gaseous TeHF, name: fluorohydridotellurium; binary-encounter-Bethe (BEB) theory on G0W0 levels//ωB97X-D3(BJ) (remark: not checked against measurements); electron impact energy at maximum σ$_{ion}$ 70 eV
gaseous SnCl3(hfac), name: trichloro(hexafluoroacetylacetonato)tin; binary-encounter-Bethe (BEB) theory on Hartree-Fock orbitals with an ωB97M-V threshold (remark: not checked against measurements); electron impact energy at maximum σ$_{ion}$ 94 eV
gaseous GaF3(NHMe2), name: (dimethylamine)trifluorogallium; binary-encounter-Bethe (BEB) theory on G0W0 levels//ωB97X-D3(BJ) (remark: not checked against measurements); electron impact energy at maximum σ$_{ion}$ 98 eV
gaseous CF3C≡CH, name: 3,3,3-trifluoropropyne; binary-encounter-Bethe (BEB) theory on G0W0 levels//ωB97X-D3(BJ) (remark: not checked against measurements); electron impact energy at maximum σ$_{ion}$ 100 eV
gaseous SiH3(dmp), name: (3-dimethylaminopropyl)silane; binary-encounter-Bethe (BEB) theory on G0W0 levels//ωB97X-D3(BJ) (remark: not checked against measurements); electron impact energy at maximum σ$_{ion}$ 70 eV
gaseous SiH3SiH, name: silylsilylene; binary-encounter-Bethe (BEB) theory on G0W0 levels//ωB97X-D3(BJ) (remark: not checked against measurements); electron impact energy at maximum σ$_{ion}$ 53 eV
gaseous PMe2(NEt2), name: (diethylamino)dimethylphosphine; binary-encounter-Bethe (BEB) theory on G0W0 levels//ωB97X-D3(BJ) (remark: not checked against measurements); electron impact energy at maximum σ$_{ion}$ 70 eV
gaseous SiH2=NH, name: silanimine; binary-encounter-Bethe (BEB) theory on G0W0 levels//ωB97X-D3(BJ) (remark: not checked against measurements); electron impact energy at maximum σ$_{ion}$ 66 eV
gaseous SiBrI, name: bromoiodosilylene; binary-encounter-Bethe (BEB) theory on G0W0 levels//ωB97X-D3(BJ) (remark: not checked against measurements); electron impact energy at maximum σ$_{ion}$ 54 eV
gaseous SnFCl2, name: dichlorofluorotin; binary-encounter-Bethe (BEB) theory on G0W0 levels//ωB97X-D3(BJ) (remark: not checked against measurements); electron impact energy at maximum σ$_{ion}$ 73 eV
gaseous GeH3Cl, name: chlorogermane; binary-encounter-Bethe (BEB) theory on G0W0 levels//ωB97X-D3(BJ) (remark: not checked against measurements); electron impact energy at maximum σ$_{ion}$ 63 eV
gaseous CHCl=CHCl, name: (Z)-1,2-dichloroethylene; binary-encounter-Bethe (BEB) theory on G0W0 levels//ωB97X-D3(BJ) (remark: not checked against measurements); electron impact energy at maximum σ$_{ion}$ 70 eV
gaseous BOI, name: iodooxoboron; binary-encounter-Bethe (BEB) theory on G0W0 levels//ωB97X-D3(BJ) (remark: not checked against measurements); electron impact energy at maximum σ$_{ion}$ 70 eV
gaseous MgMeCl, name: chloro(methyl)magnesium; binary-encounter-Bethe (BEB) theory on G0W0 levels//ωB97X-D3(BJ) (remark: not checked against measurements); electron impact energy at maximum σ$_{ion}$ 62 eV
gaseous Zn(OtBu)2, name: bis(tert-butoxo)zinc; binary-encounter-Bethe (BEB) theory on G0W0 levels//ωB97X-D3(BJ) (remark: not checked against measurements); electron impact energy at maximum σ$_{ion}$ 81 eV
gaseous GaCl2(OiPr), name: dichloro(isopropoxo)gallium; binary-encounter-Bethe (BEB) theory on G0W0 levels//ωB97X-D3(BJ) (remark: not checked against measurements); electron impact energy at maximum σ$_{ion}$ 76 eV
gaseous SnI, name: tin monoiodide; binary-encounter-Bethe (BEB) theory on G0W0 levels//ωB97X-D3(BJ) (remark: not checked against measurements); electron impact energy at maximum σ$_{ion}$ 46 eV
gaseous SiH2(NEtMe), name: (ethylmethylamido)dihydridosilicon; binary-encounter-Bethe (BEB) theory on G0W0 levels//ωB97X-D3(BJ) (remark: not checked against measurements); electron impact energy at maximum σ$_{ion}$ 68 eV
gaseous BMe(NEtMe), name: (ethylmethylamido)(methyl)boron; binary-encounter-Bethe (BEB) theory on G0W0 levels//ωB97X-D3(BJ) (remark: not checked against measurements); electron impact energy at maximum σ$_{ion}$ 72 eV
gaseous Te(NH2)(NHtBu), name: amido(tert-butylamido)tellurium; binary-encounter-Bethe (BEB) theory on G0W0 levels//ωB97X-D3(BJ) (remark: not checked against measurements); electron impact energy at maximum σ$_{ion}$ 68 eV
gaseous InO(OH), name: hydroxooxoindium; binary-encounter-Bethe (BEB) theory on G0W0 levels//ωB97X-D3(BJ) (remark: not checked against measurements); electron impact energy at maximum σ$_{ion}$ 90 eV
gaseous AlH(NH2)2, name: diamidohydridoaluminium; binary-encounter-Bethe (BEB) theory on G0W0 levels//ωB97X-D3(BJ) (remark: not checked against measurements); electron impact energy at maximum σ$_{ion}$ 70 eV
gaseous SiH3I, name: iodosilane; binary-encounter-Bethe (BEB) theory on G0W0 levels//ωB97X-D3(BJ) (remark: not checked against measurements); electron impact energy at maximum σ$_{ion}$ 56 eV
gaseous TePhCl, name: chloro(phenyl)tellurium; binary-encounter-Bethe (BEB) theory on Hartree-Fock orbitals with an ωB97M-V threshold (remark: not checked against measurements); electron impact energy at maximum σ$_{ion}$ 68 eV